DFT results

Zr2Ni2Sn (Cmmm), -0.75% isotropic strain within the (010) plane by SevenNet-l3i5 (machine-learned potential) → lowest optical phonon at the zone centre (negative if imaginary) 69.88 cm⁻¹